We ran DFT-LDA on Si$_3$Sn$_4$ (R3m, No. 160) (+2% biaxial strain in the (0001) plane, other dimensions held) and found that its density of states N(E) averaged over approximately E$_F$ ± 0.4 eV is 0.092 states/eV per atom.
When MgScTi4Co6 (I4/mmm) (at 5 GPa) is calculated with DFT (PBEsol), the density of states N(E) averaged over approximately E$_F$ ± 0.4 eV is 0.837 states/eV per atom, the spin polarization ratio near the Fermi energy is 7.95 % and the largest on-site spin moment is 0.394 μB.
When MoNb$_6$Pd (Cmmm, No. 65) is calculated with vdW-DF-cx, the density of states N(E) averaged over approximately E$_F$ ± 0.4 eV is 0.857 states/eV per atom.
We ran LAK on C$_4$SiTl$_4$ (P6$_3$mc, No. 186) and found that its density of states N(E) averaged over approximately E$_F$ ± 0.4 eV is 0.167 states/eV per atom.
When Ta6HfRu (Pmmm) is calculated with r2SCAN meta-GGA, the density of states N(E) averaged over approximately E$_F$ ± 0.4 eV is 0.981 states/eV per atom and the relative energy E$_{rel}$ (reference: I4/mmm ordering) is -22.60 meV per atom.
We ran DFT-LDA on Ge$_2$HfTiV$_2$ (I4mm, No. 107) and found that its density of states N(E) averaged over approximately E$_F$ ± 0.4 eV is 0.654 states/eV per atom.
When Mo$_3$SSe$_7$V (Pm, No. 6) is calculated with r2SCAN+D3(BJ), the density of states N(E) averaged over approximately E$_F$ ± 0.4 eV is 0.293 states/eV per atom.
We ran HSE06 hybrid DFT on Hf$_4$Se$_8$SnTe$_2$ (P3m1, No. 156) and found that its density of states N(E) averaged over approximately E$_F$ ± 0.4 eV is 0.076 states/eV per atom.
When SrCuO6I (P-31c) is calculated with DFT (PBEsol) (remark: doubtful: the average over energy may be far from the value at the Fermi level itself, and can even change the other way), the density of states N(E) averaged over approximately E$_F$ ± 0.4 eV is 0.555 states/eV per atom.
When CuFe$_2$O$_8$Sr$_3$ (Pmmm, No. 47) is calculated with DFT (PBEsol), the density of states N(E) averaged over approximately E$_F$ ± 0.4 eV is 0.241 states/eV per atom, the spin polarization ratio near the Fermi energy is -36.95 % and the largest on-site spin moment is 2.703 μB.
When Cu$_9$GeIn$_2$ (P4/mmm, No. 123) is calculated with HSE06 hybrid DFT, the density of states N(E) averaged over approximately E$_F$ ± 0.4 eV is 0.226 states/eV per atom.
We ran HSEsol on Co$_6$Fe$_5$Ga (Cmmm, No. 65) (+0.75% shear strain between [001] and [010]) and found that its density of states N(E) averaged over approximately E$_F$ ± 0.4 eV is 0.134 states/eV per atom, its spin polarization ratio near the Fermi energy is 80.63 % and its largest on-site spin moment is 3.236 μB.
When NbWTi2O8 (C222) is calculated with r2SCAN meta-GGA, the density of states N(E) averaged over approximately E$_F$ ± 0.4 eV is 0.442 states/eV per atom.
When AlCo$_8$NbTi$_2$ (Fmmm, No. 69) (+2% biaxial strain in the (001) plane) is calculated with HSE06 hybrid DFT, the density of states N(E) averaged over approximately E$_F$ ± 0.4 eV is 0.418 states/eV per atom.
We ran MS-PBEl on C$_4$CrMoSi$_2$ (P3m1, No. 156) and found that its density of states N(E) averaged over approximately E$_F$ ± 0.4 eV is 0.226 states/eV per atom, its spin polarization ratio near the Fermi energy is 5.93 % and its largest on-site spin moment is 2.105 μB.
We ran DFT (PBEsol) on MnNi$_8$PdPt$_2$ (Amm2, No. 38) and found that its density of states N(E) averaged over approximately E$_F$ ± 0.4 eV is 1.388 states/eV per atom, its spin polarization ratio near the Fermi energy is -35.57 % and its largest on-site spin moment is 3.275 μB.
When YLuAu4O8 (I-4) is calculated with DFT (PBEsol), the density of states N(E) averaged over approximately E$_F$ ± 0.4 eV is 0.538 states/eV per atom.
When Mo$_3$Nb$_4$W (P4/mmm, No. 123) is calculated with OFR2, the density of states N(E) averaged over approximately E$_F$ ± 0.4 eV is 0.720 states/eV per atom.
When AsGaP$_5$Sb$_5$ (Pmm2, No. 25) (on the lattice of In5GaP5As) is calculated with DFT-LDA, the density of states N(E) averaged over approximately E$_F$ ± 0.4 eV is 0.475 states/eV per atom.
When CuInSe$_4$Sn (Imma, No. 74) is calculated with DFT-LDA, the density of states N(E) averaged over approximately E$_F$ ± 0.4 eV is 0.323 states/eV per atom.
When ZrNbSe3Te (Pm) (+1.5% biaxial strain in the (001) plane) is calculated with r2SCAN+rVV10, the density of states N(E) averaged over approximately E$_F$ ± 0.4 eV is 0.525 states/eV per atom, the E$_{strained}$ − E$_{unstrained}$ is 4.785 meV per atom and the avg. in-plane stress (+ = tension) is 1.925 GPa.
We ran HSE06 hybrid DFT on C$_4$HfOZr$_7$ (R3m, No. 160) and found that its density of states N(E) averaged over approximately E$_F$ ± 0.4 eV is 0.335 states/eV per atom.
We ran MGGAC on MoSn3S6Se2 (Pm) (remark: doubtful: the average over energy may be far from the value at the Fermi level itself, and can even change the other way) and found that its density of states N(E) averaged over approximately E$_F$ ± 0.4 eV is 0.237 states/eV per atom.
We ran r2SCAN-L on NbMoW4CN5 (Pm, no. 6) and found that its density of states N(E) averaged over approximately E$_F$ ± 0.4 eV is 0.447 states/eV per atom.